Calculations on ordered Sn₁.₅Si₁.₅N₄ in C2, no. 5 (+1.5% uniaxial strain along [001]) with r²SCAN yield a ΔE vs. the undeformed cell of 1.276 meV/atom and a tension-positive uniaxial stress of 2.386 GPa. Calculations on 4H-zinc sulfide in P6₃mc, no. 186 (+1% biaxial strain in the (11-20) plane) with HSE06 (remark: doubtful: the reference from which the result counts may be unsound) yield a ΔE vs. the undeformed cell of 1.467 meV/atom. With SevenNet-l3i5 (machine-learned potential), we obtain for Co1 Hf5 Os4 in P4/mmm, no. 123 (+1.5% biaxial strain in the (001) plane) a ΔE vs. the undeformed cell of 4.225 meV/atom and a half-trace of the in-plane stress tensor (compression negative) of 2.669 GPa. Calculations on As1 S2 Sb2 in C2/m, no. 12 (+2.25% biaxial strain in the (001) plane) with r2SCAN+D3(BJ) yield a ΔE vs. the undeformed cell of 5.554 meV/atom and a half-trace of the in-plane stress tensor (compression negative) of 1.547 GPa. With PET-OMat-S (machine-learned potential), we obtain for Ge2 Ir1 Ni3 Si2 in Pm, no. 6 (+1.2% uniaxial strain along [001]) a ΔE vs. the undeformed cell of 0.689 meV/atom and a tension-positive uniaxial stress of 1.376 GPa. With PET-OMAD-S (machine-learned potential), we obtain for RuAl2 in Fddd (+2% biaxial strain in the (001) plane) a ΔE vs. the undeformed cell of 10.56 meV/atom and a half-trace of the in-plane stress tensor (compression negative) of 5.937 GPa. With r2SCAN+D3(BJ), we obtain for Ga1 S1 Se1 Tl1 in P6₃mc, no. 186 (+3.6% uniaxial strain along [11-20], other dimensions held) a ΔE vs. the undeformed cell of 7.227 meV/atom and a tension-positive uniaxial stress of 2.485 GPa. With rigid-ion Morse (force field), we obtain for ordered Mg₀.₂Zn₀.₈O in Immm, no. 71 (+2% biaxial strain in the (001) plane) a ΔE vs. the undeformed cell of 8.203 meV/atom and a half-trace of the in-plane stress tensor (compression negative) of 6.979 GPa. Calculations on In2BiS4 in Imma (+4.5% uniaxial strain along [010]) with PBEsol yield a ΔE vs. the undeformed cell of 4.101 meV/atom and a tension-positive uniaxial stress of 1.120 GPa. Calculations on Al5Ga3P4As4 in P1 (-1.5% uniaxial strain along [100]) with GFN1-xTB (tight binding) yield a ΔE vs. the undeformed cell of 1.086 meV/atom and a tension-positive uniaxial stress of -1.299 GPa. Calculations on Ag5SbS4 in C2/m (+2% uniaxial strain along [100]) with MACE-MPA-0 (machine-learned potential) yield a ΔE vs. the undeformed cell of 0.721 meV/atom and a tension-positive uniaxial stress of 0.568 GPa. Calculations on O8 Ti3 V1 in Immm, no. 71 (+1.5% biaxial strain in the (100) plane) with SevenNet-0 (machine-learned potential) yield a ΔE vs. the undeformed cell of 2.626 meV/atom and a half-trace of the in-plane stress tensor (compression negative) of 2.913 GPa. Calculations on O6 Sc1 Sr2 Ta1 in P4/mmm, no. 123 (+1.5% uniaxial strain along [001], other dimensions held) with PBEsol yield a ΔE vs. the undeformed cell of 2.436 meV/atom and a tension-positive uniaxial stress of 4.302 GPa. With MACE-MPA-0 (machine-learned potential), we obtain for Al3 Au3 Sc1 Zr2 in Amm2, no. 38 (+1% biaxial strain in the (001) plane) a ΔE vs. the undeformed cell of 1.929 meV/atom and a half-trace of the in-plane stress tensor (compression negative) of 1.639 GPa. With BEEF-vdW, we obtain for chalcopyrite silver aluminum sulfide (-2% biaxial strain in the (100) plane) a ΔE vs. the undeformed cell of 3.652 meV/atom and a half-trace of the in-plane stress tensor (compression negative) of -1.298 GPa. With MACE-MPA-0 (machine-learned potential), we obtain for Ag1 Al1 Cu2 Ni12 in P1̄, no. 2 (+1.5% biaxial strain in the (010) plane) a ΔE vs. the undeformed cell of 3.260 meV/atom and a half-trace of the in-plane stress tensor (compression negative) of 2.931 GPa.